Relaxed structures from a DFT study of the aqueous cleavage of the Si-O bond of Si(CH3)(OH)2-OSiH3 (a cluster model of a low-k organosilicate) by OH⁻; no further explicit waters

They can include metastable forms and fragments. Learned potentials proposed many of the starting structures.

The reactants' complex (1 C, 9 H, 4 O and 2 Si atoms, charge -1, singlet), relaxed in B3LYP-D4 in a continuum of water:
16
pbc="F F F"
C -0.78 -1.91 1.571
Si 0.078 -0.959 0.223
O 1.461 -0.283 0.608
O 0.205 -2.066 -1.037
O -1.028 0.182 -0.32
Si -1.171 1.78 -0.634
O 2.566 1.441 -1.002
H -1.723 -2.353 1.212
H -1.017 -1.248 2.42
H -0.142 -2.727 1.947
H 2.124 0.781 -0.368
H 0.775 -1.803 -1.775
H -2.605 2.152 -0.536
H -0.695 2.099 -2.004
H -0.399 2.6 0.336
H 2.351 2.314 -0.643

The products' complex (1 C, 9 H, 4 O and 2 Si atoms, charge -1, singlet), relaxed in B3LYP-D4 in a continuum of water:
16
pbc="F F F"
C -0.334 -0.191 -2.572
Si -0.98 -0.515 -0.874
O 0.037 -1.454 0.024
O -2.431 -1.283 -1.111
O 0.335 0.203 2.024
Si 1.733 0.911 2.377
O -1.195 0.865 0.006
H 0.641 0.32 -2.524
H -0.202 -1.134 -3.127
H -1.029 0.446 -3.143
H 0.281 -0.963 0.875
H -2.945 -1.527 -0.326
H 1.567 2.239 3.054
H 2.593 0.095 3.294
H 2.578 1.18 1.166
H -0.651 0.807 0.857

An intermediate (1 C, 9 H, 4 O and 2 Si atoms, charge -1, singlet), relaxed in B3LYP-D4 in a continuum of water:
16
pbc="F F F"
C -0.38 1.595 -0.674
Si 0.132 -0.222 -0.768
O -0.486 -0.511 -2.426
O 1.714 -0.558 -1.315
O 0.791 -0.179 0.927
Si 0.131 -0.53 2.362
O -0.954 -1.427 -0.233
H -1.219 1.701 0.036
H -0.704 2.019 -1.637
H 0.443 2.213 -0.28
H -0.067 0.064 -3.08
H 2.337 -0.52 -0.575
H 0.976 0.056 3.443
H 0.043 -1.993 2.641
H -1.241 0.03 2.535
H -1.517 -1.739 -0.956
